Simulation summary

Within r2SCAN+rVV10, glassy Sb17Se83 (remark: this method failed its lab check; its conductivities tend to be low) is found to have an Allen–Feldman κ at 600 K of 0.125 W/mK.